Computed values

thermal ALD of TiN on N/Ti-terminated TiN(100) from Ti(CH3)2Cp2, then NH3, then H2, doses: 10 Pa for 2 s then 100 Pa for 10 s then 100 Pa for 10 s, with 5 s purges by a mean-field microkinetic model on rev-vdW-DF2 (worse than guessing on published processes) (remark: this model missed its lab check; the model lacks some of a nitride's states, so a lack of growth may be false; the model has no sink for the precursor's carbon, so any that stays limits growth; no growth of TiN; that may be false, as this functional puts deposition too far uphill) -> net N gain per ALD cycle at a substrate temperature of 100 °C 0.00 atoms/nm², net Ti gain per ALD cycle at a substrate temperature of 100 °C 0.00 atoms/nm²
thermal ALD of TaN on N-terminated ε-TaN(10-11) from TaBr5, then (CH3)2NNH2, doses: 10 Pa for 2 s then 100 Pa for 10 s, with 5 s purges by a mean-field microkinetic model on RPBE//rev-vdW-DF2 (worse than guessing on published processes) (remark: this model missed its lab check; the model lacks some of a nitride's states, so a lack of growth may be false; no growth of TaN; that may be false, as this functional puts deposition too far uphill) -> net N gain per ALD cycle at a substrate temperature of 400 °C -0.042 atoms/nm², net Ta gain per ALD cycle at a substrate temperature of 400 °C -0.042 atoms/nm²